Task: estimate the r2SCAN result for VInF3 [Pm-3m].
Answer: largest single-site spin moment (m$_{max}$) 2.414 μB